With GGA-PBEsol, we obtain for BaCu2GeSe4 (space group I222) a calculated E_g of 0.00 eV. As measured, BaCu2GeSe4 (trigonal, P31) has a band gap of 1.88 eV (single crystal).
With HSE, we obtain for Rh2IrSb (space group I4/mmm) (on the lattice of Rh2CoSb) a calculated E_g of 0.00 eV.
Calculations on MgTe₂Zn (space group P4̄m2) with HSE yield a calculated E_g of 2.56 eV.
Calculations on Na₂S₄SnZn (space group I4̄2m) with HSE yield a calculated E_g of 2.56 eV. Experimentally, Na2S4SnZn (tetragonal, I-4) has a band gap of 3.1 eV.